Relaxed structures from a DFT study of the reaction O-H* + O-SiCl3* → (O)2SiCl2* + HCl (later ligand exchange; following O-H* + SiCl4 → O-SiCl3* + HCl; the grafted Si is bonded to two O of the surface) on hydroxylated monoclinic HfO2(-111), with 2.3 terminal OH and 2.3 bridging OH per nm²

They can include metastable forms, forms that only their symmetry keeps from distorting, and reference structures, such as a clean host or a free molecule. Many lattices were held, and may come from another functional. Learned potentials proposed many of the starting structures, and made any amorphous part.

A slab (2 Cl, 10 H, 36 Hf, 78 O and 1 Si atoms), relaxed in r2SCAN+rVV10 with the first 45 atoms held:
127
Lattice="11.8704 0 0 -4.9449 11.0328 0 0 0 25" pbc="T T F"
H 5.751 0.775 6.004
H 0.148 4.439 6
H 6.411 8.122 6.001
O 6.536 0.742 6.556
O 0.933 4.409 6.553
O 7.196 8.091 6.554
H 7.313 2.317 6.789
H 1.708 5.995 6.787
H -3.897 9.674 6.787
O 7.827 3.063 7.194
O 2.221 6.74 7.193
O -3.384 10.418 7.194
O 10.59 0.437 7.717
O 4.985 4.115 7.717
O -0.62 7.793 7.717
O 4.18 0.523 7.891
O -1.425 4.201 7.891
O 4.84 7.878 7.891
O 1.743 1.992 8.309
Hf 9.5 2.307 8.263
O 8.008 5.67 8.308
Hf 3.895 5.984 8.263
O 2.403 9.348 8.307
Hf -1.71 9.662 8.263
Hf 6.26 0.164 8.485
O 8.253 0.694 8.528
Hf 3.756 2.563 8.468
Hf 0.655 3.841 8.484
O 2.648 4.372 8.528
Hf -1.849 6.241 8.467
Hf 6.92 7.519 8.484
O -2.957 8.05 8.527
Hf 4.416 9.918 8.467
Hf 0.508 0.409 8.787
Hf 6.774 4.087 8.787
Hf 1.168 7.764 8.787
O 5.817 2.116 9.188
O 0.213 5.793 9.187
O 6.478 9.47 9.187
O -0.556 2.245 9.378
O 5.71 5.923 9.378
O 0.104 9.6 9.378
O 8.502 3.201 9.728
O 2.897 6.879 9.728
O -2.708 10.556 9.728
O 3.698 2.771 10.435
O -1.906 6.443 10.435
O 4.361 10.116 10.435
O 6.61 0.149 10.78
O 1.006 3.827 10.784
O 7.271 7.51 10.791
O 0.209 0.295 10.94
O 6.47 3.979 10.937
O 0.864 7.652 10.937
Hf 5.489 1.982 11.293
Hf -0.114 5.656 11.294
Hf 6.152 9.334 11.296
Hf -0.267 2.278 11.544
Hf 0.389 9.635 11.537
O 4.22 0.416 11.605
O -1.378 4.088 11.62
Hf 5.992 5.96 11.56
O 4.885 7.768 11.621
O 9.625 1.681 11.666
Hf 8.511 3.489 11.744
O 4.02 5.361 11.681
O -1.591 9.041 11.675
Hf 2.905 7.17 11.751
Hf -2.7 10.854 11.753
Hf 8.358 0.12 11.979
Hf 2.753 3.794 11.987
Hf -2.848 7.475 11.985
O 8.032 5.471 12.342
O 2.426 9.147 12.348
O 1.768 1.8 12.353
O 7.236 1.952 12.492
O 1.633 5.627 12.501
O -3.975 9.304 12.527
O 4.546 3.01 12.843
O -1.059 6.685 12.841
O 5.215 10.37 12.84
O -0.282 2.515 13.578
O 5.984 6.217 13.603
O 0.381 9.915 13.56
O 8.804 3.517 13.907
O 3.203 7.195 13.927
O -2.424 10.891 13.919
O 2.426 3.656 14.086
O -3.186 7.324 14.079
O 3.079 11.026 14.062
Hf 1.464 1.679 14.515
Hf 7.748 5.338 14.47
Hf 2.108 9.046 14.493
O 5.588 1.396 14.73
O -0.012 5.063 14.726
Hf 7.584 1.924 14.796
Hf 4.492 3.21 14.809
Hf 1.978 5.601 14.803
Hf -1.116 6.888 14.807
O 6.24 8.734 14.758
Hf -3.62 9.275 14.794
Hf 5.145 10.571 14.803
O 0.247 0.074 15.03
Hf -1.26 3.465 15.037
O 6.508 3.765 14.987
O 0.898 7.446 14.983
Hf -0.609 10.828 15.032
Hf 4.963 7.153 15.071
O -1.543 8.924 15.33
O 9.658 1.568 15.399
O 4.058 5.246 15.417
O 3.892 9.049 15.513
O 3.261 1.662 15.569
O -2.341 5.326 15.556
O 0.415 2.715 16.094
O 6.783 6.351 16.082
O 1.066 10.071 16.082
H 0.929 3.466 16.502
H 1.584 10.819 16.491
O 7.295 1.324 16.717
O 1.685 5.013 16.725
O -3.817 8.634 16.744
H 8.072 1.29 17.283
H 2.458 4.992 17.297
Si 7.253 7.371 17.256
Cl 5.334 7.898 17.934
Cl 8.195 6.399 18.761

A slab (2 Cl, 10 H, 36 Hf, 78 O and 1 Si atoms), relaxed in r2SCAN+rVV10 with the first 45 atoms held:
127
Lattice="11.8704 0 0 -4.9449 11.0328 0 0 0 25" pbc="T T F"
H 5.751 0.775 6.004
H 0.148 4.439 6
H 6.411 8.122 6.001
O 6.536 0.742 6.556
O 0.933 4.409 6.553
O 7.196 8.091 6.554
H 7.313 2.317 6.789
H 1.708 5.995 6.787
H -3.897 9.674 6.787
O 7.827 3.063 7.194
O 2.221 6.74 7.193
O -3.384 10.418 7.194
O 10.59 0.437 7.717
O 4.985 4.115 7.717
O -0.62 7.793 7.717
O 4.18 0.523 7.891
O -1.425 4.201 7.891
O 4.84 7.878 7.891
O 1.743 1.992 8.309
Hf 9.5 2.307 8.263
O 8.008 5.67 8.308
Hf 3.895 5.984 8.263
O 2.403 9.348 8.307
Hf -1.71 9.662 8.263
Hf 6.26 0.164 8.485
O 8.253 0.694 8.528
Hf 3.756 2.563 8.468
Hf 0.655 3.841 8.484
O 2.648 4.372 8.528
Hf -1.849 6.241 8.467
Hf 6.92 7.519 8.484
O -2.957 8.05 8.527
Hf 4.416 9.918 8.467
Hf 0.508 0.409 8.787
Hf 6.774 4.087 8.787
Hf 1.168 7.764 8.787
O 5.817 2.116 9.188
O 0.213 5.793 9.187
O 6.478 9.47 9.187
O -0.556 2.245 9.378
O 5.71 5.923 9.378
O 0.104 9.6 9.378
O 8.502 3.201 9.728
O 2.897 6.879 9.728
O -2.708 10.556 9.728
O 3.712 2.777 10.439
O -1.899 6.454 10.424
O 4.353 10.13 10.433
O 6.617 0.173 10.798
O 1.019 3.805 10.794
O 7.272 7.526 10.775
O 0.211 0.302 10.95
O 6.471 3.975 10.946
O 0.859 7.654 10.938
Hf 5.498 1.987 11.292
Hf -0.095 5.637 11.271
Hf 6.14 9.338 11.272
Hf 5.986 5.969 11.533
O 4.221 0.417 11.572
Hf -0.284 2.275 11.6
O -1.379 4.083 11.551
O 4.871 7.768 11.58
Hf 0.398 9.642 11.557
O 9.608 1.676 11.693
Hf 8.524 3.51 11.732
O 4.025 5.35 11.711
O -1.578 9.041 11.708
Hf 2.89 7.186 11.774
Hf -2.682 10.863 11.765
Hf 8.345 0.102 12.009
Hf 2.754 3.787 11.989
Hf -2.842 7.476 11.956
O 8.035 5.51 12.315
O 1.776 1.783 12.388
O 2.394 9.158 12.359
O 1.621 5.621 12.497
O -3.986 9.318 12.508
O 7.238 1.97 12.565
O -1.063 6.632 12.804
O 5.177 10.312 12.829
O 4.542 2.928 12.871
O -0.284 2.563 13.619
O 6.01 6.288 13.556
O 0.354 10.01 13.587
O 8.879 3.597 13.826
O 3.201 7.164 13.916
O -2.376 10.839 13.992
O 2.436 3.683 14.076
O -3.111 7.397 14.071
O 3.044 11.02 14.104
Hf 7.762 5.411 14.446
Hf 1.453 1.699 14.524
Hf 2.054 9.106 14.612
Hf 7.711 2.053 14.735
Hf -3.703 9.331 14.692
Hf 4.509 3.273 14.816
O 6.517 3.859 14.812
O -0.031 5.013 14.778
Hf 1.978 5.589 14.799
Hf -1.055 6.778 14.755
O 6.263 8.728 14.753
Hf 5.109 10.516 14.783
O 0.888 7.408 14.949
O 0.216 0.088 14.966
Hf 4.968 7.135 15.029
O 5.752 1.532 15.117
O 9.709 1.444 15.167
Hf -1.368 3.433 15.195
Hf -0.429 10.951 15.167
O 4.069 5.253 15.438
O 3.293 1.74 15.524
O -2.354 5.398 15.552
O -1.484 8.853 15.613
O 3.924 8.969 15.576
O 1.058 10.01 16.048
O 0.404 2.684 16.135
O 6.694 6.366 16.092
O 8.616 3.058 16.437
H 0.918 3.437 16.532
H 7.204 7.061 16.547
O 1.7 5.013 16.731
O -3.704 8.843 16.769
H 8.192 3.818 16.854
Si -2.153 8.86 17.109
H 2.482 4.99 17.291
Cl -1.555 10.655 17.928
Cl -1.433 7.322 18.21
